{"formula": "Cd2InVAs4", "sg": "I-4, tetragonal", "xc": "r²SCAN", "ΔH_f [eV/atom]": -0.16}